- strontium hexaboride (Pm-3m, no. 221), ε_[110] = -2.4%, uniaxial: vdW-DF-C09 (remark: without LO-TO splitting) highest zone-center phonon 1278 cm-1